With DFT-r2SCAN, we obtain for an additional ruthenium atom in the amorphous Zr2Al2O7 matrix (charge 0, mean over cells' lowest sites) (remark: this method missed its lab check; a learned potential made the glass) a nearest-neighbor distance of Ru of 2.05 Å.

With ωB97M-V//ωB97X-D3(BJ), we obtain for the gas-phase dissociative electron attachment e⁻ + RhBr2 → RhBr⁻ + Br (remark: not checked against measurements) a thermochemical threshold Eth(0 K) of 0.79 eV.

With DFT-r2SCAN, we obtain for a Ga atom (bonded to 5 O; 3.87 Å from the defect) at interstitial H (charge +1; as a hydroxyl; nearest metals Ga at 2.3 Å, Zn at 2.5 Å, Zn at 2.7 Å, In at 2.8 Å and In at 3.5 Å) in InGaZnO4 quenched into the amorphous state at 270 K ps⁻¹ (remark: not checked against measurements; a learned potential made the glass; includes a lasting rearrangement of the glass; without the cell's charged background, about 0.2 eV higher per unit of positive charge; with the core hole its sign may differ) a Ga 1s XPS binding energy shift (initial-state approximation) referenced to the mean of all Ga sites in the defect-free film of -0.29 eV and a defect-induced initial-state shift in the Ga 1s binding energy of the same atom of -0.05 eV.

Calculations on an Os interstitial defect (Os_i) in Si (charge 0, spin 1, about Td symmetry, nucleus: Si with 4 Si at 2.35 to 2.36 Å, 4.51 Å from the atom with the most spin, mean of 12 alike) with r2SCAN on HSE06 geometries yield a Voronoi atomic spin population ρ of 0.016 electrons.

Calculations on the reaction Al(C2H5)I* → AlI* + C2H5* on Al-terminated Al3Ta(110) with harmonic transition-state theory on rev-vdW-DF2 (remark: this method missed its lab check on barriers; the saddle has no imaginary mode on a rigid slab) yield a log₁₀ of the forward rate constant kf (s⁻¹) at 200 °C of 3.5, a log₁₀ of the forward rate constant kf (s⁻¹) at 300 °C of 5.0 and a log₁₀ of the forward rate constant kf (s⁻¹) at 400 °C of 6.1.

Calculations on zb-AlN:Dy with Dy on 16.7% of cation sites (stress-free, one quasi-random Al40Dy8N48 cell) with DFT-r2SCAN (remark: not checked against measurements) yield a ΔE vs. wurtzite (B4) of 76.7 meV per formula unit.

Calculations on the gas-phase dissociative electron attachment e⁻ + TeO2F → TeO2 + F⁻ with CCSD(T)//ωB97X-D3(BJ) (remark: not checked against measurements) yield a thermochemical threshold Eth(0 K) of -1.01 eV.

Calculations on an O atom (bonded to 2 In and 2 Zn; 3.08 Å from the defect) at interstitial H (charge -1; as H on metal; nearest metals In at 1.9 Å, Zn at 1.9 Å, Zn at 3.0 Å, In at 3.1 Å and In at 3.3 Å) in amorphous In-Ga-Zn oxide (In:Ga:Zn = 5:1:6) with LAK on r2SCAN geometries (remark: such values missed their lab check; a learned potential made the glass; usually not the lowest form at this charge) yield an electric quadrupole coupling constant C_Q of the O-17 nucleus of 2.76 MHz.

With transition-state theory on r2SCAN+rVV10, we obtain for (diethylamino)trimethylsilane adsorbed on OH-terminated amorphous HfO2 (6.7 OH nm⁻²) (1.19 nm² cell) (remark: not checked against measurements; one patch of a glass that a learned potential made) a kB T² d ln k_des/dT for molecular desorption at 250 °C of 1.00 eV, a log10 of the prefactor of molecular desorption in s⁻¹ at 250 °C of 19.1, a log10(k_des/s⁻¹) for molecular desorption at 150 °C of 7.2, a log10(k_des/s⁻¹) for molecular desorption at 250 °C of 9.5, a log10(k_des/s⁻¹) for molecular desorption at 350 °C of 11.1 and a log10(k_des/s⁻¹) for molecular desorption at 450 °C of 12.1.

Calculations on the reaction Si-F + HF → Si-F + HF of one molecule with one Si-F bond in amorphous silicon oxyfluoride (SiOF) whose F atomic fraction is 7% (represented by Si36F8O68) (at one 1.58 Å bond picked for a low transition state, with the attacked Si bonded to F at 1.58, O at 1.60, O at 1.61 and O at 1.61 Å, and the leaving F to Si at 1.58 Å, the 2nd of 2 such) with r2SCAN+rVV10 (remark: not checked against measurements; the glass is a bond-switching model) yield an insertion energy of the intact molecule from the gas phase to a site beside the bond in the empty glass of -0.47 eV.

Calculations on wurtzite-type ZnO containing In at 4.17% of cation sites and charge-balancing cation vacancies at 2.08% of cation sites (stress-free, one quasi-random Zn45In2O48 cell) with DFT (LDA) (remark: not checked against measurements; the gap is narrow, which makes responses unsure) yield a κ⊥ (static, perpendicular to c, fixed strain) of 9.74 and an ε33^S (static) of 11.61.

With r2SCAN+rVV10 on rescaled r2SCAN geometries, we obtain for F at a vacancy trap on the Ni sublattice of Ni2Si [No. 62] (the lowest of the inequivalent Ni sites) (remark: not checked against measurements) a log10 of the vacancy concentration per host atom required to trap 50% of the F at 100 °C of -27.5, a log10 of the vacancy concentration per host atom required to trap 50% of the F at 400 °C of -15.4 and a log10 of the vacancy concentration per host atom required to trap 50% of the F at 800 °C of -9.8.